Task: estimate the r2SCAN meta-GGA result for Ag at the Σ5 symmetric tilt grain boundary on the (210) plane with [001] tilt axis in fcc Ir (on an Ir site at a distance of 1.8 Å from the grain boundary plane, 1 solute atom per 0.83 nm² of boundary) (remark: this method missed its lab check).
Answer: segregation energy from a substitutional site in bulk Ir (negative if bound) -0.54 eV